First-principles data

| crystal | symmetry | case | theory | remark | result |
|---|---|---|---|---|---|
| In2Ga2SSe3 | P3m1 | -1.5% biaxial strain in the (0001) plane | DFT-LDA | - | energy relative to the unstrained cell 3.792 meV/atom; mean in-plane stress, positive in tension -1.652 GPa |
| NaAgO | No. 139 | +1% uniaxial deformation along [001] | DFT (PBE) | - | energy relative to the unstrained cell 0.266 meV/atom; uniaxial stress, positive in tension 0.588 GPa |
| scheelite-type SrMoO4 | I41/a | +3% shear strain between [001] and [110] | MACE-MPA-0 (machine-learned potential) | - | energy relative to the unstrained cell 1.276 meV/atom; shear stress 0.884 GPa |
| ZrTiSi$_{2}$ | No. 26 | +2% uniaxial deformation along [100] | CHGNet 0.3.0 (machine-learned potential) | - | energy relative to the unstrained cell 1.369 meV/atom; uniaxial stress, positive in tension 1.281 GPa |
| MoAg | P4/mmm | -1.2% biaxial strain in the (001) plane | DFT-LDA | doubtful | energy relative to the unstrained cell 5.942 meV/atom |
| HfZrTiN$_{3}$ | No. 156 | (0001) plane strained biaxially by -0.75% | PET-OMat-S (machine-learned potential) | - | energy relative to the unstrained cell 1.668 meV/atom; mean in-plane stress, positive in tension -3.190 GPa |
| B1 CsCl | - | -1% uniaxial deformation along [111] | CHGNet 0.3.0 (machine-learned potential) | - | energy relative to the unstrained cell 0.155 meV/atom; uniaxial stress, positive in tension -0.106 GPa |
| Fe$_{4}$Co$_{3}$Ni | No. 229 | -1% uniaxial deformation along [111] | MEAM (force field) | - | energy relative to the unstrained cell 1.363 meV/atom; uniaxial stress, positive in tension -3.817 GPa |